Computed values

* gas-phase reaction AsH2Et → AsH3 + C2H4: CCSD(T)//PBE0-D3(BJ) (remark: not checked against measurements) activation enthalpy at 298 K (one step) 260.9 kJ/mol
* Mo(110), with half a layer of O in threefold hollows (2×1), C atom (bonded to 2 F and C, and to Mo of the surface; one of 2 alike) of intact adsorbed hexafluorobutadiene, coverage 0.89 per nm²: r²SCAN ΔSCF on r²SCAN+rVV10 geometries (remark: not checked against measurements; a bond of the surface opens) core-level C 1s binding-energy shift (relative to C bonded to 2 F and C in gaseous C4F6, after adding the adsorbate-free surface's work function) -3.34 eV, initial-state part of the C 1s shift (relative to C bonded to 2 F and C in gaseous C4F6, after adding the adsorbate-free surface's work function) -0.64 eV, final-state (screening) part of the C 1s shift (relative to C bonded to 2 F and C in gaseous C4F6, after adding the adsorbate-free surface's work function) -2.70 eV
* an O vacancy with added N near the interface of SiO2 on Si3N4, 0.2 Å into the amorphous Si3N4 from interface 1: DFT-r2SCAN (remark: one site in one model; the glass itself may hold the carrier; the same calculation in HSE06 missed its lab check) transition level above valence band of amorphous Si3N4 (0/-1) 0.76 eV
* a-Si3N4 slab terminated by NH2 (4.3 nm⁻²) and NH (4.3 nm⁻²), reaction [C5H9O2]* + Ru(EtCp)2 → EtCp* + [C5H9O2]Ru(EtCp) (Ru(EtCp)2 = bis(ethylcyclopentadienyl)ruthenium) at a full inhibitor layer of pivalic acid (bound by tBuCOOH + NH2* → C5H9O2* + NH3; 3.4 per nm²), lateral cell area 1.16 nm², under 10 Pa of gas: transition-state theory on rev-vdW-DF2//r²SCAN+rVV10 (remark: not checked against measurements; from a constrained structure, not a true saddle; its edge-sharing tetrahedra may be unusually reactive; one patch of a glass that a learned potential made; other bonds change too; the final products' energy is unknown; the slab has a lower form; with estimated vibrations) log10 of the net rate per site in s⁻¹, ignoring competing reactions (150 °C) -104.0, log10 of the net rate per site in s⁻¹, ignoring competing reactions (250 °C) -84.4, log10 of the net rate per site in s⁻¹, ignoring competing reactions (350 °C) -71.1
* fluorinated bixbyite In2O3(111), with 3.4 bridging F per nm², etch step HF(g) → F (on 1 In) + H (on 1 O) (HF splitting its H-F bond, starting over In and O), 1.78 nm² cell: r²SCAN+rVV10 (remark: not checked against measurements) adsorption energy before reaction (negative if bound) -1.12 eV, reaction energy (from the separated reactants to the product) -1.17 eV
* α-AlF3(01-12) with one added AlF3 unit, reaction Al* + 3 F* + 2 NMe3(g) → AlF3(NMe3)2(g) at the added Al atom (originally bonded to 5 F), 1.92 nm² cell: rev-vdW-DF2//r²SCAN+rVV10 (remark: not checked against measurements) overall reaction energy per atom removed 0.04 eV
* Ru in P63/mmc, brittle cleavage along a (0001) sheet of Al solutes occupying Ru lattice sites, aluminum sheet concentration 3.95/nm², equivalent to 1 in every 4 primitive planar cells, neutral supercell, split at an interlayer distance of 2.13 Å and then relaxed, Al on the exposed face: DFT-r2SCAN work function (of the face with Al) 4.85 eV
* single Mo adatom on fcc Co(100): RPBE (remark: the same calculation in r2SCAN+rVV10 missed its lab check on metal adatoms) adsorption energy from the free atom (negative if bound) -3.620 eV
* GaAs in F-43m, Sc on Ga's site at the antiphase boundary on (110), after sliding sideways from the ideal structure, charge 0: r²SCAN (VASP) relaxation volume (far from the fault) 11.7 Å³
* LiRhIn2 in Fm-3m: PBEsol + Boltzmann transport (remark: the same calculation in r2SCAN missed its lab check) phonon-limited resistivity at 295 K 8.28 μΩ cm, phonon-limited resistivity at 373 K 10.6 μΩ cm, phonon-limited resistivity at 673 K 19.4 μΩ cm
* Si on the Ti sublattice at the (113) twin in C54 TiSi2, solute density 1.4 per nm², axis labels chosen so that a < b < c: LAK + Landauer transport (remark: the same calculation in r2SCAN missed its lab check on pure metals' clean boundaries; may not be converged) specific resistance added to the clean boundary's 0.34 fΩ m², specific resistance 2.00 fΩ m², mean electron reflection probability 54.7 %, Landauer conductance per area 0.2737 ×10¹⁵ S/m²
* α-cristobalite SiO2(101) with 4.9 Si-CH3 per nm², N atom (in C4H12N2Sn, which has no bond to the surface; bonded to 2 C and Sn; one of 2 alike) of reacted Sn(NMe2)4 (split into C7H21N3Sn (with CH3 from the slab, with no bond to the surface) and C2H6N (on Si)), coverage 0.61 per nm²: HSE06 ΔSCF on r²SCAN+rVV10 geometries (remark: its lab check passed, but had no case like this; other products may be lower) core-level N 1s binding energy (from the vacuum level of the adsorbate-free surface, calibrated to one measured line) 402.02 eV
* gas-phase reaction LaCl2(SMe) → LaCl2 + SMe: a collision-limit estimate on r²SCAN-D4//PBE0-D3(BJ) (remark: not checked against measurements) log10 of an upper bound on the high-pressure rate constant in s⁻¹ (200 °C) -21.6, log10 of an upper bound on the high-pressure rate constant in s⁻¹ (300 °C) -14.7, log10 of an upper bound on the high-pressure rate constant in s⁻¹ (400 °C) -9.8
* otherwise bare AlN(10-10) slab with adsorbed methanol, adsorbed without dissociation, 1.08/nm²: r²SCAN+rVV10 (remark: at best metastable, as a reacted form is lower in r2SCAN+rVV10) net Bader charge on the adsorbate -0.05 e, vacuum level shift on adsorption -1.00 eV
* In-Ga-O in the amorphous phase (In:Ga at. ratio 1:1), In atom (with a share of the trapped electrons; neighbours O at 2.11, 2.17, 2.17, 2.37 and 2.41 Å; nearest metal In at 2.70 Å; 3.04 Å from the defect) at interstitial H (charge -1; as a hydroxyl; nearest metals In at 2.6 Å, In at 2.7 Å, Ga at 2.8 Å, In at 2.8 Å and In at 3.0 Å): DFT-r2SCAN (remark: a learned potential made the glass; the structure isn't a minimum in HSE06; metals trap two of the electrons, and in HSE06 such forms are almost never as stable as charge +1; includes a lasting rearrangement of the glass) gain of s electrons in the atom's sphere (relative to the same atom without the defect) 0.06
* low-density a-InGaZnO4 (ρ = 5.24 g/cm³), O atom (bonded to 2 In and 2 Zn; to 2 In and 1 Zn without the defect; 3.17 Å from the defect) at interstitial H (charge +1; as a hydroxyl; nearest metals In at 2.6 Å, Zn at 2.7 Å, Zn at 2.7 Å, Zn at 2.7 Å and Ga at 3.3 Å): DFT-r2SCAN (remark: not checked against measurements; a learned potential made the glass; without the cell's charged background, about 0.2 eV higher per unit of positive charge; with the core hole its sign may differ) initial-state O 1s binding-energy shift (relative to its element's mean in the defect-free film) -0.15 eV, initial-state O 1s binding-energy shift (relative to the same atom without the defect) 0.19 eV